First-principles data

Task: estimate the HSE06 hybrid DFT result for Mg2Zn2SeTe3 (P-4m2).
Answer: calculated smallest direct gap 2.531 eV

Q: What does GGA-PBEsol give for SrZrO2Se (P4mm)?
A: The calculated smallest direct gap is 2.728 eV.

Task: estimate the GLLB-SC result for GaAl5As6 (Pmm2).
Answer: calculated smallest direct gap 2.457 eV

Q: What does M06-SX give for Be2Zn2STe3 (Pm)?
A: The calculated smallest direct gap is 2.106 eV.

Task: estimate the rSCAN result for CsRb3S2 (P-4m2).
Answer: calculated smallest direct gap 2.268 eV

Q: What does HSE06 hybrid DFT give for Mg3ZnO4 (C2/m) (+0.75% biaxial strain in the (100) plane)?
A: The calculated smallest direct gap is 5.468 eV.

Q: What does HSE06 hybrid DFT give for HfTi4S10 (C2/m)?
A: The calculated smallest direct gap is 0.952 eV.

Task: estimate the r2SCAN+D3(BJ) result for Bi3S3O2 (I4/mmm) (+3% uniaxial strain along [100]).
Answer: calculated smallest direct gap 0.302 eV

Task: estimate the HSE06 hybrid DFT result for Al2PAs (C2/m) (on the lattice of Ga2PAs).
Answer: calculated smallest direct gap 1.128 eV

Task: estimate the r2SCAN meta-GGA result for B1 ScN (+3% biaxial strain in the (110) plane).
Answer: calculated smallest direct gap 1.123 eV
Experimentally, unstrained ScN (rock-salt, Fm-3m) has a smallest direct gap of 2.1 eV.

Q: What does r2SCAN+rVV10 give for CdPbSeTe (P3m1) (remark: doubtful: the gap is so narrow that the bands may be crossed or inverted)?
A: The calculated smallest direct gap is 0.031 eV.

Q: What does PBE0-1/3 give for BeCu2SnS4 (I-42m)?
A: The calculated smallest direct gap is 2.744 eV.